MACE-MPA-0 (machine-learned potential) run on In4Al2P3Sb3 (space group P3m1), -0.8% uniaxial strain along [11-20] finished: ΔE vs. the undeformed cell = 0.365 meV per atom, longitudinal stress in uniaxial tension (+) or compression (−) = -0.502 GPa
PET-OMAD-S (machine-learned potential) run on AlZr₂ (space group #139) finished: enthalpy of formation = -0.30 eV per atom
HISS run on Au3BiS4 (space group I-42m) finished: mean atomic volume = 24.0 Å3/atom
HSE06 hybrid DFT run on WTiK₂N₄ (space group #82) finished: enthalpy of formation = -0.83 eV per atom